Calculated properties

At the r²SCAN level, Bi5 O2 S5 [C2/m] shows a free-carrier plasma frequency of 1.76 eV, an RMS Fermi velocity of 3.49 ×10⁵ m/s, a ρ·λ of 60.9 ×10⁻¹⁶ Ω m², a lowest free-carrier plasma energy of 1.44 eV, a largest intraband plasma frequency of 2.05 eV and a best-axis ρλ of 48.1 ×10⁻¹⁶ Ω m².
At the r²SCAN level, Al5 Au1 Pt1 Sr1 [Imm2] shows a free-carrier plasma frequency of 5.08 eV, an RMS Fermi velocity of 8.87 ×10⁵ m/s, a ρ·λ of 17.7 ×10⁻¹⁶ Ω m², a lowest free-carrier plasma energy of 4.82 eV, a largest intraband plasma frequency of 5.50 eV and a best-axis ρλ of 15.2 ×10⁻¹⁶ Ω m².
At the r²SCAN level, Ag3 Cu2 Pd4 [C2/m] shows a free-carrier plasma frequency of 5.73 eV, an RMS Fermi velocity of 6.45 ×10⁵ m/s, a ρ·λ of 11.8 ×10⁻¹⁶ Ω m², a lowest free-carrier plasma energy of 5.43 eV, a largest intraband plasma frequency of 6.21 eV and a best-axis ρλ of 11.1 ×10⁻¹⁶ Ω m².
At the r²SCAN level, Al1 Cu11 La1 [C2/m] shows a free-carrier plasma frequency of 4.27 eV, an RMS Fermi velocity of 5.35 ×10⁵ m/s, a ρ·λ of 15.5 ×10⁻¹⁶ Ω m², a lowest free-carrier plasma energy of 3.52 eV, a largest intraband plasma frequency of 4.72 eV and a best-axis ρλ of 13.1 ×10⁻¹⁶ Ω m².
At the r²SCAN level, Ge1 Ir1 Y2 [P21/m] shows a free-carrier plasma frequency of 2.84 eV, an RMS Fermi velocity of 3.16 ×10⁵ m/s, a ρ·λ of 21.1 ×10⁻¹⁶ Ω m², a lowest free-carrier plasma energy of 2.18 eV, a largest intraband plasma frequency of 3.38 eV and a best-axis ρλ of 15.3 ×10⁻¹⁶ Ω m².
According to r²SCAN, Al2 Au1 Ba1 Sn1 [I4mm] has a free-carrier plasma frequency of 3.97 eV, an RMS Fermi velocity of 6.69 ×10⁵ m/s, a ρ·λ of 22.8 ×10⁻¹⁶ Ω m², a lowest free-carrier plasma energy of 2.63 eV, a largest intraband plasma frequency of 4.50 eV and a best-axis ρλ of 18.3 ×10⁻¹⁶ Ω m².
At the r²SCAN level, Co1 Hf1 P1 [Pnma] shows a free-carrier plasma frequency of 0.95 eV, an RMS Fermi velocity of 2.47 ×10⁵ m/s, a ρ·λ of 149 ×10⁻¹⁶ Ω m², a lowest free-carrier plasma energy of 0.79 eV, a largest intraband plasma frequency of 1.11 eV and a best-axis ρλ of 107 ×10⁻¹⁶ Ω m².
At the r²SCAN level, Ni1 Rh2 Sc3 [P4/mmm] shows a free-carrier plasma frequency of 4.64 eV, an RMS Fermi velocity of 5.35 ×10⁵ m/s, a ρ·λ of 13.1 ×10⁻¹⁶ Ω m², a lowest free-carrier plasma energy of 3.79 eV, a largest intraband plasma frequency of 5.98 eV and a best-axis ρλ of 8.47 ×10⁻¹⁶ Ω m².
At the r²SCAN level, Pd1 Rh2 Sb1 [I4/mmm] shows a free-carrier plasma frequency of 5.10 eV, an RMS Fermi velocity of 4.06 ×10⁵ m/s, a ρ·λ of 9.28 ×10⁻¹⁶ Ω m², a lowest free-carrier plasma energy of 4.56 eV, a largest intraband plasma frequency of 6.04 eV and a best-axis ρλ of 7.18 ×10⁻¹⁶ Ω m².
According to r²SCAN, Cu4 Y3 Zn4 [Immm] has a free-carrier plasma frequency of 4.12 eV, an RMS Fermi velocity of 3.96 ×10⁵ m/s, a ρ·λ of 12.7 ×10⁻¹⁶ Ω m², a lowest free-carrier plasma energy of 3.56 eV, a largest intraband plasma frequency of 4.89 eV and a best-axis ρλ of 9.07 ×10⁻¹⁶ Ω m².
At the r²SCAN level, As7 Ga8 N1 [F-43m] shows a free-carrier plasma frequency of 0.70 eV, an RMS Fermi velocity of 2.54 ×10⁵ m/s and a ρ·λ of 277 ×10⁻¹⁶ Ω m².
At the r2SCAN+rVV10 level, CdGeBi2 [I-42d] shows a free-carrier plasma frequency of 1.01 eV, an RMS Fermi velocity of 4.49 ×10⁵ m/s, a ρ·λ of 228 ×10⁻¹⁶ Ω m², a lowest free-carrier plasma energy of 1.00 eV, a largest intraband plasma frequency of 1.02 eV and a best-axis ρλ of 223 ×10⁻¹⁶ Ω m².